* MoNScSn (space group P-6m2, hexagonal): SevenNet-0 (machine-learned potential) (remark: without LO-TO splitting) highest-frequency Γ mode without LO–TO splitting 431 cm⁻¹
* AgInSe3Zr (space group P2_1/m, monoclinic): r2SCAN meta-GGA (remark: without LO-TO splitting) highest-frequency Γ mode without LO–TO splitting 227 cm⁻¹
* CsNaO4Os (space group I-4, tetragonal), constrained to the RbNaOsO4 lattice: r2SCAN meta-GGA (remark: without LO-TO splitting) highest-frequency Γ mode without LO–TO splitting 906 cm⁻¹
* NaNbS2 (space group P6_3/mmc, hexagonal): DFT (PBEsol) (remark: without LO-TO splitting) highest-frequency Γ mode without LO–TO splitting 420 cm⁻¹
* NbWSSe3 (space group P3m1), +1.6% biaxial strain in the (0001) plane: GFN1-xTB (tight binding) (remark: doubtful: it relaxed to a cell whose proportions differ from the given one's by over 8%; without LO-TO splitting) highest-frequency Γ mode without LO–TO splitting 314 cm⁻¹
* SeTeZn2 (space group P3m1, trigonal): PET-MAD-S 1.6+D3(BJ) (machine-learned potential) (remark: without LO-TO splitting) highest-frequency Γ mode without LO–TO splitting 239 cm⁻¹
* MoSe8W3 (space group P-6m2, hexagonal), +2.4% biaxial strain parallel to (0001), zero out-of-plane strain: rVV10 (remark: without LO-TO splitting) highest-frequency Γ mode without LO–TO splitting 322 cm⁻¹
* NiPt2Ru3 (space group P4/mmm, tetragonal), +1.5% biaxial strain parallel to (100), zero out-of-plane strain: MACE-MPA-0 (machine-learned potential) (remark: without LO-TO splitting) highest-frequency Γ mode without LO–TO splitting 181 cm⁻¹
* AgNiPdSn2 (space group P3m1, trigonal): r2SCAN meta-GGA (remark: without LO-TO splitting) highest-frequency Γ mode without LO–TO splitting 203 cm⁻¹
* CuGeZn (space group F-43m, cubic), constrained to the AuZnGe lattice: r2SCAN meta-GGA (remark: without LO-TO splitting) highest-frequency Γ mode without LO–TO splitting 135 cm⁻¹
* AgScSe3Zn (space group Cm, monoclinic), constrained to the AgZnGaSe3 lattice: MACE-MPA-0 (machine-learned potential) (remark: without LO-TO splitting) highest-frequency Γ mode without LO–TO splitting 288 cm⁻¹
* Sc2SeTe (space group R-3m, rhombohedral): r2SCAN meta-GGA (remark: without LO-TO splitting) highest-frequency Γ mode without LO–TO splitting 245 cm⁻¹
* Cs2GeP2 (space group Ibam, orthorhombic), -3.6% biaxial strain parallel to (100), zero out-of-plane strain: r2SCAN meta-GGA (remark: without LO-TO splitting) highest-frequency Γ mode without LO–TO splitting 379 cm⁻¹
* Cr2MoNb2Ta (space group Cmmm, orthorhombic), +2.4% biaxial strain parallel to (010), zero out-of-plane strain: r2SCAN meta-GGA (remark: without LO-TO splitting) highest-frequency Γ mode without LO–TO splitting 235 cm⁻¹
* CuAlTe2 (space group I-42d), at 1 GPa: DFT (PBEsol) (remark: without LO-TO splitting) highest-frequency Γ mode without LO–TO splitting 323 cm⁻¹
* As4Ga5P (space group R3m, rhombohedral): DFT (PBEsol) (remark: without LO-TO splitting) highest-frequency Γ mode without LO–TO splitting 358 cm⁻¹